Calculated properties

Task: estimate the r²SCAN with HSE06 band edges result for a C-on-O substitution (C_O) in CaTe2O5 (P21/c, No. 14) (site 4e at 0.48 0.61 0.09, in the growth that favours it most) (remark: further charges may be stable).
Answer: formation energy with Fermi level in mid gap 4.91 eV

Q: What does r²SCAN+rVV10 with HSE06 band edges give for an O-on-As substitution (O_As) in Al4Sb3As (P-43m, No. 215) (remark: further charges may be stable)?
A: The zero phonon line (electron capture at charge 0) is 0.72 eV, the relaxation energy (electron capture at charge 0) is 0.60 eV, the mean phonon energy (electron capture at charge 0) is 14 meV, the lower bound on the Huang Rhys factor (electron capture at charge 0) is 44.1 and the classical barrier to nonradiative capture (electron capture at charge 0) is 0.01 eV.

Q: What does r²SCAN with HSE06 band edges give for a C-on-O substitution (C_O) in sodium silver oxide Na3AgO2 (Ibam, No. 72)?
A: The emission width at 300 K (electron capture at charge +1) is 0.59 eV.

Q: What does r²SCAN with HSE06 band edges give for a N-on-S substitution (N_S) in AgGaSiS4 (I-4, No. 82) (remark: further charges may be stable)?
A: The transition level above valence band (0/-1) is 0.95 eV and the transition level below conduction band (0/-1) is 2.61 eV.